Computed values

Calculations on NbS₆Se₂W₃ (#156) with GFN1-xTB (tight binding) yield a density of states within about 0.4 eV of the Fermi level of 0.249 states/eV per atom.